{"compound": "t-ZrO2 (P42/nmc) co-doped on the anion sublattice with 1.56% N and 1.56% Cl", "system": "Zr32O62NCl periodic cell, no epitaxial constraint, relaxed lattice", "method": "r2SCAN+rVV10", "effective coordination number of Zr": 6.4, "mean bond length of Zr [Å]": 2.146, "effective coordination number of O": 3.2, "mean bond length of O [Å]": 2.146, "effective coordination number of N": 3.9, "mean bond length of N [Å]": 2.113}
{"compound": "carbon-doped ZrO2, monoclinic P21/c polymorph, 3.12% anion-site substitution, 3.12% of O sites vacant as compensation", "system": "Zr32C2O60 periodic cell, no epitaxial constraint, relaxed lattice", "method": "r2SCAN+rVV10", "effective coordination number of Zr": 6.5, "mean bond length of Zr [Å]": 2.143, "effective coordination number of O": 3.4, "mean bond length of O [Å]": 2.143, "effective coordination number of C": 3.9, "mean bond length of C [Å]": 2.156}